First-principles data

[PBEsol] Pd2TeSe3 [#4]: mean density of states in a window of roughly ±0.4 eV centred on E_F = 0.562 states/eV per atom, mixing energy relative to PdSe2 and PdTe2 in the Pa-3 structure = 9.275 meV atom⁻¹
[PBE] Pt3TeSe5 [#157], Ag_Pt, on 1 of 9 sublattice sites: mean density of states in a window of roughly ±0.4 eV centred on E_F = 0.328 states/eV per atom
[PBE] fcc Ir, Cu_Ir, on 1 of 27 sublattice sites: mean density of states in a window of roughly ±0.4 eV centred on E_F = 1.024 states/eV per atom
[r2SCAN] SrMg2 [#194]: mean density of states in a window of roughly ±0.4 eV centred on E_F = 0.652 states/eV per atom
[PBEsol] GeSb2Te4 [#166]: mean density of states in a window of roughly ±0.4 eV centred on E_F = 0.463 states/eV per atom
[PBE] MnPd4Zn [#11], Mn_Pd^× (next to 2 Mn, 8 Pd and 3 Zn), cell size N_atoms = 24 (remark: not the ground state): mean density of states in a window of roughly ±0.4 eV centred on E_F = 0.410 states/eV per atom, spin polarization near E_F = -10.77 %, total magnetic moment per cell = 22.65 Bohr magnetons, largest single-site spin moment (m_max) = 3.905 Bohr magnetons
[PBE+D3(BJ)] NbWSe3Te [#6], Sb_Te (next to 3 W), on 1 of 4 sublattice sites (remark: doubtful): mean density of states in a window of roughly ±0.4 eV centred on E_F = 0.546 states/eV per atom
[PBEsol] NbZrO4 [#115], Va_O^× (10-fold site), cell size N_atoms = 24 (remark: doubtful): mean density of states in a window of roughly ±0.4 eV centred on E_F = 0.425 states/eV per atom
[PBEsol] Sn2Ge3 [#8], Sb_Ge (site 5 of 6), doped with 8.33% antimony: mean density of states in a window of roughly ±0.4 eV centred on E_F = 0.169 states/eV per atom
[r2SCAN] Ti2CN [P4/mmm]: mean density of states in a window of roughly ±0.4 eV centred on E_F = 0.290 states/eV per atom
[RPBE] In5GaN3As3 [#157]: mean density of states in a window of roughly ±0.4 eV centred on E_F = 0.202 states/eV per atom
[r2SCAN] NiCoPd6 [#123]: mean density of states in a window of roughly ±0.4 eV centred on E_F = 1.132 states/eV per atom, spin polarization near E_F = -54.42 %, largest single-site spin moment (m_max) = 2.236 Bohr magnetons
[LDA] HfCo2 [Fd-3m]: mean density of states in a window of roughly ±0.4 eV centred on E_F = 1.275 states/eV per atom
[PBE] Ta2MoCo9 [#160]: mean density of states in a window of roughly ±0.4 eV centred on E_F = 0.956 states/eV per atom
[PBEsol] TeSe7 [#221]: mean density of states in a window of roughly ±0.4 eV centred on E_F = 0.524 states/eV per atom, highest Γ-point phonon frequency of the simulation cell = 204.6 cm^-1
[r2SCAN] Sn3SiGe4 [#215]: mean density of states in a window of roughly ±0.4 eV centred on E_F = 0.039 states/eV per atom